formula & symmetry & functional & result \\
\hline
Cs3Y3NpSe8 & R-3m & r²SCAN+rVV10 & m$_h$ (∥ ab) 1.3 mₑ; hole effective mass along the c axis 8.3 mₑ \\
In$_2$NbO$_8$Pa & Cmmm & DFT (r2SCAN) & m$_h$* (∥ a) 0.47 mₑ; hole effective mass along the c axis 2.4 mₑ; hole effective mass along [010] 8.1 mₑ \\
Cr$_2$O$_8$RbSc & Pnma & DFT (r2SCAN) & hole effective mass along [010] 3.2 mₑ; hole effective mass along the c axis 44 mₑ \\
Ca2SiS4 & Fddd & DFT (r2SCAN) & m$_h$* (∥ a) 0.80 mₑ; hole effective mass along [010] 1.1 mₑ; hole effective mass along the c axis 1.1 mₑ \\
As1 Cl1 F3 K1 & P-1 & DFT (r2SCAN) & m$_h$* (10° from b) 3.1 mₑ; hole effective mass m$_h$* at 27° from [100] 9.3 mₑ; valence-band hole effective mass at an angle of 11° to the reciprocal axis c* 23 mₑ \\
Cd$_5$Se$_4$Te & P3m1 & r²SCAN+rVV10 & m$_h$ (∥ ab) 0.53 mₑ \\
AgNpS$_4$Y & Imma & r²SCAN+rVV10 & hole effective mass along [010] 1.4 mₑ; m$_h$* (∥ a) 11 mₑ; hole effective mass along the c axis 17 mₑ \\
At$_6$GdLi$_3$ & C2 & r²SCAN+rVV10 & m$_h$* (∥ a) 0.97 mₑ; hole effective mass along [010] 1.0 mₑ; effective mass of holes along c* 1.6 mₑ \\
CuGaMg$_2$Se$_4$ & I$\bar{4}$2m & DFT (r2SCAN) & m$_h$ (∥ ab) 1.8 mₑ; hole effective mass along the c axis 1.7 mₑ \\
K$_2$Rb$_2$Sb$_2$Zn & R$\bar{3}$m & r²SCAN+rVV10 & m$_h$ (∥ ab) 2.3 mₑ; hole effective mass along the c axis 4.7 mₑ \\
Ce1 F8 K2 Sr1 & I-4m2 & DFT (r2SCAN) & m$_h$ (∥ ab) 10 mₑ; hole effective mass along the c axis 4.7 mₑ \\
K$_2$MnO$_8$P$_2$ & P$\bar{3}$ & r²SCAN+U & m$_h$ (∥ ab) 14 mₑ; hole effective mass along the c axis 32 mₑ \\
Ba$_7$N$_6$Ti & Pbcn & DFT (r2SCAN) & hole effective mass along [010] 2.0 mₑ; hole effective mass along the c axis 5.0 mₑ; m$_h$* (∥ a) 6.1 mₑ \\
CuNpRbSe$_3$ & Cmcm & r²SCAN+rVV10 & m$_h$* (∥ a) 1.8 mₑ; hole effective mass along the c axis 2.2 mₑ; hole effective mass along [010] 39 mₑ \\
C$_{28}$H$_{22}$N$_2$O$_{18}$Sm$_2$ & P$\bar{1}$ & r²SCAN+rVV10 & hole effective mass at 6° from [1$\bar{1}$1] 2.8 mₑ; m$_h$* (24° from b) 14 mₑ; hole effective mass at 27° from [10$\bar{1}$] 44 mₑ \\
Cr$_5$MgS$_8$ & I$\bar{4}$m2 & DFT (r2SCAN) & m$_h$ (∥ ab) 1.8 mₑ; hole effective mass along the c axis 4.8 mₑ \\
Bi$_3$S$_6$Sc & P2$_1$/m & r²SCAN+rVV10 & hole effective mass at 18° from the normal to the bc plane 0.93 mₑ; hole effective mass along [010] 1.2 mₑ; effective hole mass along a direction tilted 18° from the c axis 1.7 mₑ \\
CsKTl2Cl4 & P2/m & r²SCAN+rVV10 & hole effective mass along [010] 1.7 mₑ; hole effective mass at 10° from [101] 1.7 mₑ; hole effective mass at 9° from [10$\bar{1}$] 2.1 mₑ \\
FeGd$_2$O$_7$Sb & Imma & r²SCAN+U & m$_h$* (∥ a) 1.6 mₑ; hole effective mass along [010] 3.0 mₑ; hole effective mass along the c axis 6.6 mₑ \\
Li2Ti2NiPdGa2 & P-4m2 & DFT (r2SCAN) & m$_h$ (∥ ab) 1.2 mₑ; hole effective mass along the c axis 1.6 mₑ \\
C$_5$HF$_4$N & Pnma & r²SCAN+rVV10 & hole effective mass along [010] 9.2 mₑ; m$_h$* (∥ a) 28 mₑ \\
C$_{16}$H$_{13}$NO$_4$ & P$\bar{1}$ & r²SCAN+rVV10 & hole effective mass at 11° from [1$\bar{1}$$\bar{1}$] 3.4 mₑ; hole effective mass at 15° from [01$\bar{1}$] 19 mₑ; hole effective mass at 25° from [101] 48 mₑ \\
Ni$_3$Rb$_2$Te$_4$ & Fmmm & r²SCAN+rVV10 & hole effective mass along [010] 0.55 mₑ; m$_h$* (∥ a) 0.57 mₑ; hole effective mass along the c axis 7.4 mₑ \\
STeTh & Pnma & r²SCAN+rVV10 & hole effective mass along the c axis 0.36 mₑ; hole effective mass along [010] 0.41 mₑ; m$_h$* (∥ a) 0.97 mₑ \\
Tl2CdSiS4 & I-42m & r²SCAN+rVV10 & m$_h$ (∥ ab) 0.60 mₑ; hole effective mass along the c axis 3.6 mₑ \\
CeCsFS$_2$ & P2$_1$/m & r²SCAN+rVV10 & hole effective mass along the c axis 2.2 mₑ; hole effective mass along [010] 3.1 mₑ \\
P2Te2S9 & Cc & r²SCAN+rVV10 & hole effective mass at 23° from [10$\bar{1}$] 1.6 mₑ; hole effective mass at 7° from [101] 3.3 mₑ; hole effective mass along [010] 4.0 mₑ \\
BKS$_3$ & P2$_1$/c & DFT (r2SCAN) & hole effective mass m$_h$* at 6° from [100] 1.4 mₑ; hole effective mass along [010] 1.6 mₑ; valence-band hole effective mass at an angle of 6° to the reciprocal axis c* 3.3 mₑ \\
MnN$_2$W & Pbcm & DFT (r2SCAN) & m$_h$* (∥ a) 1.1 mₑ; hole effective mass along [010] 1.6 mₑ; hole effective mass along the c axis 1.8 mₑ \\
Sr3Ce2PuN6 & C2/m & DFT (r2SCAN) & hole effective mass along [010] 0.66 mₑ; hole effective mass at 19° from the normal to the bc plane 2.0 mₑ; effective hole mass along a direction tilted 19° from the c axis 4.7 mₑ \\
InO$_9$Ta$_3$ & P2$_1$/m & DFT (r2SCAN) & hole effective mass along [010] 1.6 mₑ; effective hole mass along a direction tilted 31° from the c axis 2.0 mₑ; hole effective mass at 31° from the normal to the bc plane 12 mₑ \\
LuMnRbSe$_3$ & Cmcm & r²SCAN+rVV10 & hole effective mass along [010] 1.1 mₑ; hole effective mass along the c axis 4.5 mₑ; m$_h$* (∥ a) 8.8 mₑ \\